* Ta₃Ge (space group I4̄), (210) surface plane: r²SCAN surface energy per unit area 2.5 J m⁻²
* La₈LuSc₇SbAsSe₁₂S₈Br₂ (space group P1), (110) surface plane: r²SCAN surface energy per unit area 0.6 J m⁻²
* Mg₂TiGeO₆ (space group R3), (101̄7) surface plane: r²SCAN surface energy per unit area 1.3 J m⁻²
* MnFe6Co4Al (space group Pmma), (001) surface: r²SCAN surface energy per unit area 1.4 J m⁻²
* LaNi₂Ir₃ (space group Amm2), (113) surface plane, spin-paired calculation: r²SCAN surface energy per unit area 2.0 J m⁻²
* SrYMgTaO₆ (space group Pc), (001) surface plane: r²SCAN (remark: may be polar) surface energy per unit area 1.6 J m⁻²
* Na₃Li₄SrAg₂Mg₂Te₈ (space group C2), (001) surface plane: r²SCAN surface energy per unit area 0.4 J m⁻²
* CaAl₂S₄ (calcium thioaluminate) (space group Pnma), (111) surface plane: r²SCAN surface energy per unit area 0.7 J m⁻²
* Sr₅GaO₂ (space group Cmmm), (011) surface plane: r²SCAN surface energy per unit area 0.5 J m⁻²
* TiTa₃Si₂ (space group Cmmm), (221) surface plane: r²SCAN surface energy per unit area 2.8 J m⁻²
* Sr-åkermanite (strontium magnesium disilicate), (102) surface plane: r²SCAN (remark: perhaps lowered by a distortion) surface energy per unit area 1.1 J m⁻²
* Sn₆As₄OS (space group Pm), (210) surface plane: r²SCAN surface energy per unit area 0.4 J m⁻²
* VMo (space group Pm-3m), (310) surface: GGA-PBEsol surface energy per unit area 3.3 J m⁻²
* Li6VO5Cl (space group F-43m), (110) surface: r²SCAN surface energy per unit area 0.6 J m⁻²
* Ag5Hg2In5(SO4)12 (space group P2), (10-1) surface: r²SCAN surface energy per unit area 0.4 J m⁻²
* MgZnAlO₂(BO₃) (space group Pmc2₁), (102) surface plane: r²SCAN surface energy per unit area 1.2 J m⁻²